A surface Ta atom (bonded to 5 N, and to O of the adsorbate; 0.5 Å below the adsorbate-free surface's top heavy atom; one of 4 alike) beside intact adsorbed Ti(OiPr)4 on distorted, bare (100) slab of cubic TaN (coverage 0.65 per nm²) was studied in RPBE ΔSCF on r2SCAN+rVV10 geometries (remark: its lab check passed, but had no case like this; the thin slab distorts; the surface is metastable, as it has a lower form; the slab is probably too thin, so it may be 0.4 eV off; its calibration, in a metal, may not carry over), where its Ta 4f7/2 binding energy (referenced to the Fermi level, calibrated to one measured line) equals 23.83 eV. Within RPBE ΔSCF on r2SCAN+rVV10 geometries, a surface Ta atom (bonded to 10 Ta, and to Cl and W of the adsorbate; 0.2 Å above the adsorbate-free surface's top heavy atom) beside reacted WCl5 (split into ClW (on Ta) and 4 × Cl (on Ta)) on bare Ta(110) (coverage 0.81 per nm²) (remark: its lab check passed, but had no case like this; other products may be lower) is found to have a Ta 4f7/2 binding energy (referenced to the Fermi level, calibrated to one measured line) of 22.20 eV and a Ta 4f7/2 CLS relative to the substrate component of 0.64 eV.